First-principles data

Crystal; System; Method; Remark; Result
a-SiO₂ with an OH site density of 4.1 sites/nm²; "reaction O-H* + Si(NCO)4 → O-Si(NCO)3* + HNCO at a full inhibitor layer of (dimethylamino)trimethylsilane (bound by SiMe3(NMe2) + H* → SiC3H9* + C2H7N; 2.8 per nm²), surface cell area 1.45 nm², p = 10 Pa"; transition-state theory on rev-vdW-DF2//r2SCAN+rVV10; "not checked against measurements; one patch of a glass that a learned potential made; the slab has a lower form; with estimated vibrations"; "log10(r_net / s⁻¹) per site at 150 °C, competing reactions neglected -27.5; log10(r_net / s⁻¹) per site at 250 °C, competing reactions neglected -23.0; log10(r_net / s⁻¹) per site at 350 °C, competing reactions neglected -19.9"
Cl/Si₀.₅Ge₀.₅(100)-(2×1) (two Cl per dimer, one on each atom); SiH3Cl adsorbed, in-plane cell area 1.22 nm²; transition-state theory on optB88-vdW//r2SCAN+rVV10; "not checked against measurements; one random arrangement of the alloy"; log10 k_des (k_des in s⁻¹) for desorption of the intact molecule at 150 °C 12.8
bare Mo(110); "reaction C5H13O2Si* + H2 → C5H14O2Si + H* at a full inhibitor layer of trimethoxy(propyl)silane (bound by Si(nPr)(OMe)3 → SiC5H13O2* + CH2O* + ½ H2; 2.0 per nm²), 1.54 nm² cell"; optB88-vdW//r2SCAN+rVV10; "r2SCAN+rVV10 missed its lab check on layers' densities and losses; a lower path may exist; an unconfirmed saddle; the saddle may be that of another motion"; "transition-state energy relative to the adsorbed state 0.99 eV; TS energy relative to separated reactants 0.92 eV"
bare (100) face of TiN; "reaction Mo(cht)(CO)3 → Mo(cht)(CO)2* + CO* (and then CO leaves to the gas; Mo(cht)(CO)3 = tricarbonyl(cycloheptatriene)molybdenum) at a full inhibitor layer of bis(dimethylamino)dimethylsilane (bound by SiMe2(NMe2)2 → SiC4H12N* + C2H6N*; 1.1 per nm²), less one molecule per cell,, in-plane cell area 1.78 nm²"; rev-vdW-DF2//r2SCAN+rVV10; not checked against measurements; "reaction energy from the separated reactants to the adsorbed products -1.81 eV; overall energy change of reaction from isolated reactants to isolated products -0.89 eV"
clean ruthenium (0001) surface; "reaction C6H9* + H2O → BuCCH + OH* at a full inhibitor layer of 1-hexyne (bound by BuCCH → C6H9* + ½ H2; 6.3 per nm²), in-plane cell area 1.57 nm²"; r2SCAN+rVV10; -; "Bader atomic charge of the O atom taking part in the reaction, at the transition state -1.12 e; Bader atomic charge of the H atom taking part in the reaction, at the transition state 0.49 e"
bare Cu(111); "reaction [C4H9O3P]H* + Ru(EtCp)2 → [C4H9O3P]Ru(EtCp)* + EtCpH (Ru(EtCp)2 = bis(ethylcyclopentadienyl)ruthenium) at a full inhibitor layer of butylphosphonic acid (bound by BuPO3H2 → PC4H10O3* + ½ H2; 5.4 per nm²), less one molecule per cell,, 1.48 nm² cell, gas at 10 Pa"; transition-state theory on r2SCAN+rVV10; "not checked against measurements; a higher saddle may lie on the way; no saddle was found; the products lie above the transition state; the reference layer relaxed to a lower form; with estimated vibrations"; "log10(r_net / s⁻¹) per site at 150 °C, competing reactions neglected -29.0; log10(r_net / s⁻¹) per site at 250 °C, competing reactions neglected -22.6; log10(r_net / s⁻¹) per site at 350 °C, competing reactions neglected -18.4"
bare a-HfO₂; "reaction [C6H7N]* + HfCl4 → [C6H7N]·HfCl4* at a full inhibitor layer of aniline (bound by aniline → C6H6N* + H*; 1.7 per nm²), in-plane cell area 1.19 nm²"; optB88-vdW//r2SCAN+rVV10; "not checked against measurements; an unconfirmed saddle; one patch of a glass that a learned potential made"; "TS energy relative to separated reactants -0.88 eV; transition-state energy relative to the adsorbed state 1.31 eV"
bare W(110); "reaction MoF6 → MoF5* + F* at a full inhibitor layer of (dimethylamino)trimethylsilane (bound by SiMe3(NMe2) → SiC5H14N* + ½ H2; 2.0 per nm²), 1.48 nm² cell, gas at 10 Pa"; transition-state theory on r2SCAN+rVV10; "not checked against measurements; an unconfirmed saddle; the inhibitors move aside, over an unknown barrier; with estimated vibrations"; "log10(r_net / s⁻¹) per site at 250 °C, competing reactions neglected 4.2; log10(r_net / s⁻¹) per site at 400 °C, competing reactions neglected 4.1; log10(r_net / s⁻¹) per site at 550 °C, competing reactions neglected 4.1"
pristine Si–Co–Si trilayer-terminated CoSi₂(111); reaction RuO4 → RuO3* + O* (with further changes of bonds), in-plane cell area 1.10 nm²; r2SCAN+rVV10; "a structure isn't fully relaxed; other bonds change too"; "Bader atomic charge of the Si atom taking part in the reaction, at the transition state 1.33 e; Bader atomic charge of the Ru atom taking part in the reaction, at the transition state 0.87 e; Bader atomic charge of the O atom taking part in the reaction, at the transition state -1.38 e"
bare Pt(111); "reaction Hf(NMe2)4 → C8H23HfN4* + H* (by C-H scission; Hf(NMe2)4 = tetrakis(dimethylamido)hafnium) at a full inhibitor layer of pyridine (bound by pyridine → C5H4N* + ½ H2; 4.2 per nm²), less one molecule per cell,, 1.67 nm² cell, gas at 10 Pa"; transition-state theory on rev-vdW-DF2//r2SCAN+rVV10; "not checked against measurements; with estimated vibrations"; "Arrhenius Ea of the reaction from the adsorbed state at 250 °C 0.85 eV; decadic logarithm of the rate coefficient in s⁻¹ for reaction out of the adsorbed state at 250 °C 1.1; log10 of the backward rate constant (s⁻¹) at 250 °C 5.8; decadic logarithm of the reaction probability per incident molecule at 250 °C -12.6"
amorphous MoO₃ with 4.1 OH/nm² (model of the native oxide on Mo); "reaction O-[C3H9Si]* + MoCl5 → O-MoCl4* + [C3H9Si]Cl at a full inhibitor layer of (dimethylamino)trimethylsilane (bound by SiMe3(NMe2) + H* → SiC3H9* + C2H7N; 2.7 per nm²), surface cell area 1.46 nm², p = 10 Pa"; transition-state theory on r2SCAN+rVV10; "not checked against measurements; an unconfirmed saddle; one patch of a glass that a learned potential made; with estimated vibrations"; "log10(r_net / s⁻¹) per site at 250 °C, competing reactions neglected -22.4; log10(r_net / s⁻¹) per site at 400 °C, competing reactions neglected -17.5; log10(r_net / s⁻¹) per site at 550 °C, competing reactions neglected -14.3"
a-Si₃N₄ slab terminated by NH₂ (4.3 nm⁻²) and NH (4.3 nm⁻²); "reaction N-H* + Hf(NMe2)4 → N-Hf(NMe2)3* + HNMe2 (Hf(NMe2)4 = tetrakis(dimethylamido)hafnium) at a full inhibitor layer of 1,2-ethanedithiol (bound by ethanedithiol + NH2* → C2H5S2* + NH3; 3.4 per nm²), in-plane cell area 1.16 nm²"; r2SCAN+rVV10; "not checked against measurements; its edge-sharing tetrahedra may be unusually reactive; one patch of a glass that a learned potential made; the reference layer relaxed to a lower form; the slab has a lower form"; reaction energy from the separated reactants to the adsorbed products 0.94 eV
bare a-Al₂O₃; "reaction [C6H6N]* + HfCl4 → Cl* + [C6H6N]HfCl3 at a full inhibitor layer of aniline (bound by aniline → C6H6N* + H*; 2.7 per nm²), less one molecule per cell,, in-plane cell area 1.11 nm²"; ωB97M-V//r2SCAN+rVV10; "not checked against measurements; one patch of a glass that a learned potential made"; overall energy change of reaction from isolated reactants to isolated products 0.37 eV
silicon (100) surface, 2×1 dimer reconstruction, with one hydrogen atom on each dimer atom; reaction Si-H* + MoO2(acac)2 → Si-MoO2(acac)* + Hacac (MoO2(acac)2 = bis(acetylacetonato)dioxomolybdenum), surface cell area 2.36 nm², p = 10 Pa; transition-state theory on HSE06-D3(BJ)//r2SCAN+rVV10; "r2SCAN+rVV10 missed its lab check on sticking probabilities; with estimated vibrations"; decadic logarithm of the rate coefficient in s⁻¹ for reaction out of the adsorbed state at 250 °C -8.8
bare tetragonal W₂N(001), β-Mo₂N-type; "HfCl4 adsorbed on a full inhibitor layer of (dimethylamino)trimethylsilane (bound by SiMe3(NMe2) → SiC5H14N* + ½ H2; 2.0 per nm²), less one molecule per cell,, in-plane cell area 1.46 nm²"; rev-vdW-DF2//r2SCAN+rVV10; "not checked against measurements; its electronic state is in doubt; the slab has a lower form"; E_ads of the molecule (negative = bound) -3.12 eV
Ru(0001) surface covered by disordered RuO₂ with 3.8 OH/nm² (Ru native-oxide model); "reaction Ru(tmm)(CO)3 → Ru(tmm)(CO)2* + CO (Ru(tmm)(CO)3 = tricarbonyl(trimethylenemethane)ruthenium) at a full inhibitor layer of pyridine (bound by pyridine → pyridine*; 1.9 per nm²), in-plane cell area 1.57 nm²"; r2SCAN+rVV10; "not checked against measurements; one patch of a glass that a learned potential made; the reference layer relaxed to a lower form"; overall energy change of reaction from isolated reactants to isolated products 0.44 eV
wurtzite-structure (B4) CoO(0001) with 5.7 bridging OH per nm², standing in for the native oxide of cobalt; bis(tert-butylimido)bis(dimethylamido)molybdenum adsorbed, in-plane cell area 1.40 nm²; optB88-vdW//r2SCAN+rVV10; "not checked against measurements; this method nearly closes the oxide's gap"; E_ads of the molecule (negative = bound) -1.81 eV
hydroxylated rutile SnO₂(110) surface, terminal OH density 4.7 nm⁻² and bridging OH density 4.7 nm⁻²; "reaction O-H* + HfCl4 → O-HfCl3* + HCl at a full inhibitor layer of (dimethylamino)trimethylsilane (bound by SiMe3(NMe2) + H* → SiC3H9* + C2H7N; 2.3 per nm²), less one molecule per cell,, surface cell area 1.29 nm², p = 10 Pa"; transition-state theory on rev-vdW-DF2//r2SCAN+rVV10; "not checked against measurements; an unconfirmed saddle; sensitive to the slab's thickness; with estimated vibrations"; "Arrhenius Ea of the reaction from the adsorbed state at 250 °C 0.76 eV; decadic logarithm of the rate coefficient in s⁻¹ for reaction out of the adsorbed state at 250 °C 5.8; log10 of the backward rate constant (s⁻¹) at 250 °C 10.6; decadic logarithm of the reaction probability per incident molecule at 250 °C 0.0"
W native oxide, modeled as a-WO₃ with 4.1 OH/nm²; "reaction Ru(chd)(CO)3 → C9H7O3Ru* + H* (by C-H scission; Ru(chd)(CO)3 = tricarbonyl(1,3-cyclohexadiene)ruthenium), in-plane cell area 1.46 nm²"; r2SCAN+rVV10; "an unconfirmed saddle; one patch of a glass that a learned potential made"; "Bader atomic charge of the O atom taking part in the reaction, at the transition state -1.17 e; Bader atomic charge of the W atom taking part in the reaction, at the transition state 2.84 e; Bader atomic charge of the C atom taking part in the reaction, at the transition state -0.59 e; Bader atomic charge of the H atom taking part in the reaction, at the transition state 0.42 e"
clean cobalt (0001) surface; "reaction Hf(NMe2)4 → Hf(NMe2)3* + NMe2* (Hf(NMe2)4 = tetrakis(dimethylamido)hafnium) at a full inhibitor layer of butanal (bound by butanal → C4H7O* + ½ H2; 6.1 per nm²), less one molecule per cell,, surface cell area 1.47 nm², p = 10 Pa"; transition-state theory on rev-vdW-DF2//r2SCAN+rVV10; "not checked against measurements; a structure isn't fully relaxed; from a constrained structure, not a true saddle; the final products' energy is unknown; the reference layer relaxed to a lower form; with estimated vibrations"; "log10(r_net / s⁻¹) per site at 150 °C, competing reactions neglected -47.3; log10(r_net / s⁻¹) per site at 250 °C, competing reactions neglected -39.3; log10(r_net / s⁻¹) per site at 350 °C, competing reactions neglected -33.9"
clean distorted cubic-phase TaN(100); "reaction HfCp(NMe2)3 → C11H22HfN3* + H* (by C-H scission, on the surface's metal atoms; HfCp(NMe2)3 = (cyclopentadienyl)tris(dimethylamido)hafnium), surface cell area 1.54 nm², p = 10 Pa"; transition-state theory on optB88-vdW//r2SCAN+rVV10; "r2SCAN+rVV10 missed its lab check on sticking probabilities; a structure isn't fully relaxed; includes a rearrangement of the surface; its electronic state is in doubt; the ideal slab's distortion is peculiar to this cell; with estimated vibrations"; "log10(r_net / s⁻¹) per site at 150 °C, competing reactions neglected 1.1; log10(r_net / s⁻¹) per site at 250 °C, competing reactions neglected 3.4; log10(r_net / s⁻¹) per site at 350 °C, competing reactions neglected 4.0; log10(r_net / s⁻¹) per site at 450 °C, competing reactions neglected 4.0"